Calculated properties

We ran r2SCAN on In3AgPdIrY3 (P-6) and found that its width of the energy range where the principal components of Re ε differ in sign is 0.00 eV and its average imaginary part of the interband relative permittivity (800–2500 nm) is 29. When SrIrIn6 (Pmma) is calculated with r2SCAN, the width of the energy range where the principal components of Re ε differ in sign is 0.00 eV and the average imaginary part of the interband relative permittivity (800–2500 nm) is 45. When RuMgY (P-62m) is calculated with r2SCAN, the width of the energy range where the principal components of Re ε differ in sign is 0.00 eV and the average imaginary part of the interband relative permittivity (800–2500 nm) is 49. We ran r2SCAN on Mg2RhAl6 (P-3m1) and found that its width of the energy range where the principal components of Re ε differ in sign is 0.00 eV and its average imaginary part of the interband relative permittivity (800–2500 nm) is 49. When Ga6RhMg2 (P-3m1) is calculated with r2SCAN, the width of the energy range where the principal components of Re ε differ in sign is 0.00 eV and the average imaginary part of the interband relative permittivity (800–2500 nm) is 53. When Au3K2 (Immm) is calculated with r2SCAN, the width of the energy range where the principal components of Re ε differ in sign is 0.62 eV and the average imaginary part of the interband relative permittivity (800–2500 nm) is 7.0. When Mg4RhIrIn2 (P-6m2) is calculated with r2SCAN, the width of the energy range where the principal components of Re ε differ in sign is 0.00 eV and the average imaginary part of the interband relative permittivity (800–2500 nm) is 26. We ran r2SCAN on Zn4AuNi5 (P4/mmm) and found that its width of the energy range where the principal components of Re ε differ in sign is 0.00 eV and its average imaginary part of the interband relative permittivity (800–2500 nm) is 35.